crystal, symmetry, method, cell volume per atom [Å3/atom]
orthorhombic ordered Zr1.5Ti0.5N2O, "Amm2, no. 38", MACE-MPA-0 (machine-learned potential), 17.2